Simulation summary

ordered PbSe0.5Te0.5 [Pm], Sb-on-Te substitution (Sb_Te) (site 3 of 3), 1/6 substitution | r²SCAN | lattice constant a 6.407 Å | lattice constant b 6.328 Å | lattice constant c 10.02 Å
CsScMnBr6 [P312], Cl-on-Br substitution (Cl_Br), dopant: Cl, 16.7% | HSE | lattice constant a 6.933 Å | lattice constant c 8.135 Å | mean distance from the doped site to its 2 nearest neighbours 2.523 Å | change in volume per atom -2.830 %